Simulation summary

Within HSE06 with charged-cell correction, WS2:Ta ([Ta] = 10^19.47 cm⁻³, growth temperature 750 °C, anion share 0.6) is found to have an EA − EV of 0.189 eV.

GaAs, doped with 10^16.6 cm⁻³ Mg, grown at 700 °C with anion share 0.5 was studied in HSE (33% exact exchange) with PBEsol spin-orbit shift, where its EA − EV equals 0.0209 eV.

Within HSE (25% exact exchange in Si, 33% in Ge), Ge, doped with 10^20.41 cm⁻³ Ga, grown at 550 °C is found to have an EA − EV of 0.00983 eV.

Within our DFT code (r2SCAN), 550 °C-annealed GaAs with a GaP content of 20% and beryllium doping of 10^17.23 cm⁻³ (growth conditions: 1000 °C, anion share 0.57, 10^−1 bar hydrogen) is found to have an EA − EV of 0.0240 eV and a supersaturation of the dopant of -1.51 eV.

Within HSE06 with PBEsol spin-orbit shift and charged-cell correction, 4H-SiC, doped with 10^19.05 cm⁻³ Al, grown at 1900 °C with anion share 0.8 is found to have an EA − EV of 0.213 eV.

Cu2O:Na ([Na] = 10^18 cm⁻³, growth temperature 1000 °C, anion share 1) was studied in VASP (PBEsol), where its EA − EV equals 0.145 eV.

BAs doped to 10^19.42 cm⁻³ with beryllium, grown at 775 °C in 10^−3 bar of hydrogen with the anion chemical potential a fraction 0.5 of the way from the anion-poor to the anion-rich limit, and subsequently annealed at 575 °C was studied in HSE (25% exact exchange, 33% in cubic BN), where its EA − EV equals 0.0488 eV.

ZnO doped to 10^15 cm⁻³ with lithium, grown at 800 °C in 10^−1 bar of hydrogen with the anion chemical potential a fraction 1 of the way from the anion-poor to the anion-rich limit, and subsequently annealed at 750 °C was studied in VASP (PBEsol) (remark: hydrogen from H2 or its compound with the anion, whichever gives it the lower chemical potential), where its EA − EV equals 0.234 eV.

Within VASP (PBEsol with hybrid band edges), 15% ZnTe-alloyed ZnSe:Li (N_Li = 10^18.2 cm⁻³, T_growth = 1000 °C, anion share = 1) is found to have an EA − EV of 0.0764 eV.

Within HSE (33% exact exchange), Mg/Ge co-doped cubic GaN (10^18.76 cm⁻³ Mg, 10^18.7 cm⁻³ Ge) annealed at 800 °C after growth at 1400 °C, anion share 1 and a hydrogen pressure of 10^0 bar (remark: hydrogen from H2 or its compound with the anion, whichever gives it the lower chemical potential) is found to have an EA − EV of 0.351 eV.

Within VASP (PBEsol with hybrid band edges), CuScO2 doped to 10^18 cm⁻³ with calcium, grown at 1100 °C in 10^0 bar of hydrogen with anion and copper shares of 1 and 0.5 respectively, and subsequently annealed at 400 °C (remark: hydrogen from H2 or its compound with the anion, whichever gives it the lower chemical potential) is found to have an EA − EV of 0.256 eV.

800 °C-annealed GaN with an AlN content of 15% and strontium doping of 10^15.3 cm⁻³ (growth conditions: 1250 °C, anion share 0.9, 10^0 bar hydrogen) was studied in VASP (PBEsol) (remark: hydrogen from H2 or its compound with the anion, whichever gives it the lower chemical potential), where its EA − EV equals 0.565 eV.